DFT results

Task: estimate the r2SCAN result for the recoil ejection of HfCl from the surface of amorphous HfO2 with 6.7 OH per nm², then modified (OH replaced by Cl: 6.7 per nm²) (kick along the outward normal to the group HfCl as a whole, which has 2 Hf-O and 3 Hf-Cl bonds to the surface and whose Hf lies 2.37 Å below the highest atom, 1.19 nm² cell at 0 K) (remark: a learned potential made the glass; on a coarse k-mesh that may miss the band edges).
Answer: calculated slab band gap before the recoil 4.23 eV

Task: estimate the r2SCAN result for the C(310) surface (Fd-3m) (18.0 Å slab, relaxed in the 1×1 cell, a cut that shares one atomic plane's atoms between the two sides) (remark: on a k-mesh that may miss the band edges).
Answer: calculated slab E<sub>g</sub> (incl. surface states) 0.58 eV

Q: What does r2SCAN give for the recoil ejection of In from the surface of bare bixbyite In2O3(111) (In recoil at polar 25° from the outward normal, random open azimuth, In 0.87 Å below the topmost atom with 5 bonds to surface O atoms, 1.78 nm² slab cell, 0 K) (remark: on a coarse k-mesh that may miss the band edges)?
A: The calculated slab band gap before the recoil is 1.41 eV.

Task: estimate the r2SCAN result for the recoil ejection of F from the surface of reconstructed amorphous InGaZnO<sub>4</sub> with OH, plus 5.2 HF per nm² (F bonded to 1 surface Zn atom and 0.69 Å lower than the highest atom, initial velocity along the outward normal, 1.16 nm² supercell, T = 0 K) (remark: a learned potential made the glass; on a coarse k-mesh that may miss the band edges).
Answer: calculated slab band gap before the recoil 2.01 eV